First-principles data

With rev-vdW-DF2, we obtain for the reaction SiClF2* → SiClF* + F* on Si-terminated PtSi(011) (axes b < a < c) a F-Si distance in the transition state (breaking bond) of 2.35 Å, a magnitude of the transition state's imaginary frequency (rigid slab) of 61 cm-1, a net Bader charge on the adsorbate in the transition state of -0.36 e and a zero-point correction to the forward barrier of -0.04 eV.
Calculations on the reaction SiHF2* → SiHF* + F* on Ni-terminated δ-Ni2Si(100) (axes b < a < c) with rev-vdW-DF2 yield a F-Si distance in the transition state (breaking bond) of 2.21 Å, a magnitude of the transition state's imaginary frequency (rigid slab) of 169 cm-1, a net Bader charge on the adsorbate in the transition state of -0.42 e and a zero-point correction to the forward barrier of -0.04 eV.
With rev-vdW-DF2, we obtain for *SiF3 → *SiF2 + *F on CoSi2(111) (Si-terminated) a F-Si distance in the transition state (breaking bond) of 2.44 Å, a magnitude of the transition state's imaginary frequency (rigid slab) of 96 cm-1, a net Bader charge on the adsorbate in the transition state of -0.62 e and a zero-point correction to the forward barrier of -0.03 eV.
Calculations on SiF* + * → F* + Si* on Rh(211), with * a surface site with rev-vdW-DF2 yield a F-Si distance in the transition state (breaking bond) of 2.51 Å, a magnitude of the transition state's imaginary frequency (rigid slab) of 149 cm-1, a net Bader charge on the adsorbate in the transition state of 0.18 e and a zero-point correction to the forward barrier of -0.04 eV.